Computed values

* Pb2CeMnO6 (C2/m): HSE06 calculated E$_g$ 2.58 eV
* double perovskite Sr$_2$YBiO$_6$: GW (G₀W₀@r2SCAN) calculated E$_g$ 4.43 eV